[rev-vdW-DF2] otherwise H-covered Si(110), band of the antisymmetric Si-H stretch of SiH3 bonded to Si (one mode per cell) at the reacting site before the step SiH3* → SiH* + H2(g) (at two bonded surface atoms (Si-SiH3 and Si-H)), 1.3 nm² cell: harmonic wavenumber = 2131 cm-1
[rev-vdW-DF2] hydroxylated MgO(111), with 13.1 bridging OH per nm², band of the O-H stretch of hydrogen-bonded OH bonded to three Mg (2 modes per cell) at the reacting site after the step O-H* + MoO2Cl2 → O-MoO2Cl* + HCl, cell area 0.9 nm² (remark: the product may have lower forms): mean length of the stretching bonds = 0.973 Å
[GGA-PBEsol] molybdenum (space group Im-3m), ruthenium impurity atom on the (110) facet, surface: vicinal (5 4 -1) (no reconstruction), step-edge direction: [1-11], terrace width: 11.5 Å, coverage: 1 Ru per 8.1 Å of step, Ru site: terrace adatom: magnetic moment of Ru = 0.0 μB
[r2SCAN+rVV10] amorphous SiO2 surface with 4.1 OH groups per nm², band of the antisymmetric C-H stretch of CH3 bonded to N (mixed with the antisymmetric C-H stretch of CH3 bonded to Si; the lower in wavenumber of 2 such; one mode per cell) at the reacting site before the step O-H* + O-SiMe2(NMe2)* → (O)2SiMe2* + HNMe2 (earlier: SiMe2(NMe2)2 binds at O-H and loses NMe2 as HNMe2), cell area 1.5 nm² (remark: not checked against measurements; one small patch, and a learned potential made the glass): infrared intensity (per cell, field normal to the surface) = 2.7 km/mol
[RPBE + transition-state theory with r2SCAN vibrations] scandium monosilicide (space group Cmcm), Sc_Si-V_Si pair (remark: the same calculation in r2SCAN missed its lab check on diffusion in compounds): log10 of the defect's own diffusion coefficient in cm²/s at 300 °C (along a) = -26.7
[r²SCAN] B1-phase Al0.75Sc0.25N with Gd occupying 8.33% of cation sites, fully relaxed, single Al32Sc12Gd4N48 SQS (remark: the same calculation in r2SCAN+rVV10 missed its lab check): energy relative to the wurtzite phase = 264.0 meV per formula unit
[r2SCAN+rVV10//rev-vdW-DF2] surface reaction CCOH_ads → CCO_ads + H_ads on single-crystal Ru(10-15) (remark: not checked against measurements): reaction energy (each species adsorbed separately) = -0.48 eV
[LDA] w-AlN:Gd with Gd at 16.7% of cation sites, single-domain (0001) epitaxial film, 0% biaxial strain, alloy modeled by one Al40Gd8N48 SQS (remark: not checked against measurements): piezoelectric constant e33 = 1.77 C/m², piezoelectric constant e31 = -0.76 C/m², piezoelectric constant e15 = -0.45 C/m², piezoelectric constant e31,f of a clamped film = -1.49 C/m²
[ωB97M-V/SMD//B3LYP-D4] aqueous oxidation of the Si-H bond of Si(SiH3)3-H (a cluster model of silicon) by peracetic acid with HF, +3 explicit H2O, [preassociated etchant] = 1 M, one-step oxidation (remark: this method missed its lab check; probably too high, as this functional overestimates saddles with a long O-O bond): electronic energy of the transition state relative to the separated reactants (Si-O forms, H-O forms, Si-H breaks, O-O breaks and 4 H transfers) = 98.3 kJ/mol
[r²SCAN] amorphous InGaZnO4 (cooled at 270 K/ps), In atom (bonded to 6 O; 2.70 Å from the defect) at interstitial H (charge +1; as a hydroxyl; nearest metals In at 2.5 Å, Zn at 2.5 Å, Zn at 2.7 Å, Zn at 2.7 Å and In at 2.7 Å) (remark: such values missed their lab check, which had only other elements; a learned potential made the glass): quadrupole coupling C_Q of ¹¹⁵In = -197 MHz, field-gradient asymmetry η = 0.61
[RPBE on rescaled PBEsol geometries] NiAl (space group Pm-3m), (2 2 -1) surface, unreconstructed, vicinal to (110), lowest-energy edge termination in PBEsol at midway chemical potentials, whose least coordinated atom is Al with 7 neighbours, with 0.5 more Al atoms per period than the crystal and its terraces would have (remark: not checked against measurements): work function = 4.36 eV
[B3LYP-D4/C-PCM] the transition state in the aqueous cleavage of the Al-O bond of [AlF2(H2O)3-OH2]⁺ by water, 3 further explicit waters, in pure water, water exchange; at this point: Al-O breaks: Al-O distance (bond to the leaving group) = 2.917 Å, magnitude of the imaginary frequency = 79 cm-1